According to r2SCAN+rVV10, AlN in the NaCl (B1) structure containing 16.7% magnesium and 16.7% zirconium on the metal sites (stress-free, one quasi-random Al32Mg8Zr8N48 cell) has a V/N$_{cation}$ of 18.63 Å³.